compound; case; theory; remark; result
a-In–Ga–Zn–O with cation ratio In:Ga:Zn = 1:2:1; "O atom (bonded to 1 In and 2 Ga; 3.86 Å from the defect) at interstitial H (charge -1; as H on metal; nearest metals In at 1.7 Å, Ga at 2.5 Å, Ga at 3.1 Å, Ga at 3.1 Å and In at 3.2 Å)"; HSE06 on r2SCAN geometries; "such values missed their lab check; a learned potential made the glass; usually not the lowest form at this charge"; ¹⁷O quadrupole coupling constant (C_Q) 6.02 MHz
a-In–Ga–Zn–O with cation ratio In:Ga:Zn = 3:2:1; "O atom (bonded to 3 Ga; 2.67 Å from the defect) at interstitial H (charge -1; as H on metal; nearest metals Ga at 1.6 Å, Zn at 1.8 Å, Ga at 2.9 Å, Ga at 3.2 Å and In at 3.4 Å)"; HSE06 on r2SCAN geometries; "such values missed their lab check; a learned potential made the glass; usually not the lowest form at this charge"; ¹⁷O quadrupole coupling constant (C_Q) 6.48 MHz
amorphous ternary oxide containing indium and zinc in a mole ratio of 2 to 1; "O atom (bonded to 2 In and 2 Zn; 3.57 Å from the defect) at interstitial H (charge +1; as a hydroxyl; nearest metals In at 2.5 Å, In at 2.6 Å, Zn at 2.7 Å, In at 2.8 Å and Zn at 2.9 Å)"; LAK on r2SCAN geometries; "such values missed their lab check; a learned potential made the glass"; ¹⁷O quadrupole coupling constant (C_Q) -1.47 MHz
amorphous In-Ga oxide (In:Ga = 2:1); "O atom (bonded to 1 In and 2 Ga; 3.30 Å from the defect) at an O vacancy with one H 2.6 Å away (charge -1; as H on metal; the missing O was bonded to 2 In and 1 Ga; the metals nearest to the vacant site are In at 1.4 Å, In at 1.9 Å, Ga at 2.2 Å, In at 3.4 Å and In at 3.4 Å)"; HSE06 on r2SCAN geometries; "such values missed their lab check; a learned potential made the glass; metals trap two of the electrons, and in HSE06 such forms are almost never as stable as charge +1"; ¹⁷O quadrupole coupling constant (C_Q) 5.28 MHz
amorphous ternary oxide containing gallium and zinc in a mole ratio of 5 to 1; "O atom (bonded to 3 Ga; 1.89 Å from the defect) at interstitial H (charge -1; as a hydroxyl; nearest metals Ga at 2.2 Å, Zn at 2.5 Å, Ga at 2.5 Å, Ga at 2.7 Å and Ga at 3.1 Å)"; LAK on r2SCAN geometries; "such values missed their lab check; a learned potential made the glass; metals trap two of the electrons; includes a lasting rearrangement of the glass"; ¹⁷O quadrupole coupling constant (C_Q) 4.10 MHz
amorphous ternary oxide containing indium and gallium in a mole ratio of 1 to 1; "O atom (neighbours Ga at 1.87 Å (which has 4 O), In at 2.00 Å (4 O), In at 2.25 Å (5 O); 2.16 Å from the defect) at an O vacancy (charge +2; the missing O was bonded to 3 In and 1 Ga; nearest metals In at 2.3 Å, Ga at 2.4 Å, In at 2.6 Å, In at 2.8 Å and In at 3.8 Å)"; LAK on r2SCAN geometries; "such values missed their lab check; a learned potential made the glass"; "¹⁷O quadrupole coupling constant (C_Q) 6.50 MHz; electric field gradient asymmetry parameter 0.28"
amorphous Ga2O3; "O atom (bonded to 3 Ga; 3.41 Å from the defect) at interstitial H (charge +1; as a hydroxyl; nearest metals Ga at 2.4 Å, Ga at 2.5 Å, Ga at 2.5 Å, Ga at 2.6 Å and Ga at 3.0 Å)"; DFT (r2SCAN); "such values missed their lab check; a learned potential made the glass"; "¹⁷O quadrupole coupling constant (C_Q) 5.35 MHz; electric field gradient asymmetry parameter 0.37"
amorphous ternary oxide containing indium and zinc in a mole ratio of 1 to 1; "O atom (bonded to 2 In and 2 Zn; 2.77 Å from the defect) at an O vacancy with one H 2.2 Å away (charge -1; as H on metal; the missing O was bonded to 2 In and 1 Zn; the metals nearest to the vacant site are In at 1.6 Å, In at 1.8 Å, Zn at 2.3 Å, In at 3.2 Å and In at 3.3 Å)"; DFT (r2SCAN); "such values missed their lab check; a learned potential made the glass; the structure isn't a minimum in HSE06; it may ionize in a larger cell; metals trap two of the electrons, and in HSE06 such forms are almost never as stable as charge +1"; "¹⁷O quadrupole coupling constant (C_Q) 2.76 MHz; electric field gradient asymmetry parameter 0.53"
amorphous ternary oxide containing gallium and zinc in a mole ratio of 1 to 1; "O atom (bonded to 1 Ga and 2 Zn; 2.80 Å from the defect) at an O vacancy holding two H (charge +2; as one H on metal and a hydroxyl; the missing O was bonded to 2 Ga and 1 Zn; nearest metals Ga at 1.8 Å, Zn at 2.2 Å, Ga at 2.9 Å, Zn at 3.1 Å and Ga at 3.2 Å)"; HSE06 on r2SCAN geometries; "such values missed their lab check; a learned potential made the glass"; ¹⁷O quadrupole coupling constant (C_Q) 4.88 MHz
a-In–Ga–Zn–O with cation ratio In:Ga:Zn = 5:1:3; O atom (bonded to 2 In and 2 Zn at 1.97 to 2.20 Å), quenched structure 6, no defects; r2SCAN with semicore states; "such values missed their lab check; a learned potential made the glass"; ¹⁷O quadrupole coupling constant (C_Q) 2.17 MHz
amorphous In-Ga-Zn oxide (In:Ga:Zn = 1:3:2); "O atom (bonded to 1 In, 1 Ga and 2 Zn; 3.85 Å from the defect) at interstitial H (charge -1; as H on metal; nearest metals Ga at 1.8 Å, Zn at 1.8 Å, Zn at 2.8 Å, In at 2.9 Å and Ga at 3.1 Å)"; LAK on r2SCAN geometries; "such values missed their lab check; a learned potential made the glass; usually not the lowest form at this charge"; ¹⁷O quadrupole coupling constant (C_Q) 3.52 MHz
amorphous ternary oxide containing indium and zinc in a mole ratio of 1 to 5; "O atom (bonded to 1 In and 3 Zn; 3.33 Å from the defect) at an O vacancy (charge +2; the missing O was bonded to 4 Zn; nearest metals Zn at 2.1 Å, Zn at 2.4 Å, Zn at 2.5 Å, Zn at 3.1 Å and Zn at 3.2 Å)"; DFT (r2SCAN); "such values missed their lab check; a learned potential made the glass; includes a lasting rearrangement of the glass"; "¹⁷O quadrupole coupling constant (C_Q) 1.37 MHz; electric field gradient asymmetry parameter 0.26"
amorphous ternary oxide containing indium and zinc in a mole ratio of 5 to 1; "O atom (bonded to 3 In and 1 Zn; 3.92 Å from the defect) at an O vacancy (charge +2; the missing O was bonded to 3 In; nearest metals In at 2.3 Å, In at 2.5 Å, In at 3.2 Å, In at 3.6 Å and In at 3.7 Å)"; HSE06 on r2SCAN geometries; "such values missed their lab check; a learned potential made the glass; includes a lasting rearrangement of the glass"; ¹⁷O quadrupole coupling constant (C_Q) 3.17 MHz
amorphous ternary oxide containing gallium and zinc in a mole ratio of 2 to 1; "O atom (bonded to 3 Ga; 2.57 Å from the defect) at an O vacancy with one H 3.6 Å away (charge -1; as H on metal; the missing O was bonded to 2 Ga and 1 Zn; the metals nearest to the vacant site are Ga at 1.5 Å, Ga at 1.6 Å, Zn at 2.1 Å, Ga at 3.2 Å and Ga at 3.2 Å)"; LAK on r2SCAN geometries; "such values missed their lab check; a learned potential made the glass; metals trap two of the electrons; includes a lasting rearrangement of the glass"; ¹⁷O quadrupole coupling constant (C_Q) 4.81 MHz
amorphous ternary oxide containing gallium and zinc in a mole ratio of 1 to 2; "O atom (bonded to 2 Ga and 1 Zn; 3.68 Å from the defect) at interstitial H (charge -1; as a hydroxyl; nearest metals Zn at 2.4 Å, Ga at 2.6 Å, Zn at 2.6 Å, Ga at 2.6 Å and Zn at 3.0 Å)"; HSE06 on r2SCAN geometries; "such values missed their lab check; a learned potential made the glass; metals trap two of the electrons, and in HSE06 such forms are almost never as stable as charge +1"; ¹⁷O quadrupole coupling constant (C_Q) -4.15 MHz
amorphous form of InGaZnO₄; "O atom (bonded to 3 In and 1 Ga; 3.39 Å from the defect) at an O vacancy holding one H (charge -1; as H on metal; the missing O was bonded to 1 In, 1 Ga and 1 Zn; nearest metals Ga at 1.7 Å, Zn at 1.7 Å, In at 2.4 Å, Ga at 2.6 Å and In at 2.9 Å)"; LAK on r2SCAN geometries; "such values missed their lab check; a learned potential made the glass; it may ionize in a larger cell; metals trap two of the electrons, and in HSE06 such forms are almost never as stable as charge +1; the sign means little, as η is near 1"; ¹⁷O quadrupole coupling constant (C_Q) -2.09 MHz